Calculated properties

Er₃CoSi₃ in C2/m, monoclinic was studied in r²SCAN, where its total magnetization excluding 4f moments equals 0.00 μB per formula unit.

Within r2SCAN+U, SmCrO₄ in I4₁22, tetragonal is found to have a total magnetization excluding 4f moments of 1 μB per formula unit and a μ₀M (excl. 4f moments) of 0.14 T.